DFT results

thermal ALD of Ru on Ru(0001) from RuH2(PF3)4, then (CH3)3CNH2 (doses: 10 Pa for 2 s then 100 Pa for 10 s, with 5 s purges) was studied in a mean-field microkinetic model on RPBE//rev-vdW-DF2 (worse than guessing on published processes) (remark: this model missed its lab check; no growth of Ru, with solid C favoured; that may be false, as this functional puts deposition too far uphill), where its net Ru atom uptake per ALD cycle at 300 °C equals 0.00 atoms/nm² and its net Ru atom uptake per ALD cycle at 400 °C equals 0.00 atoms/nm².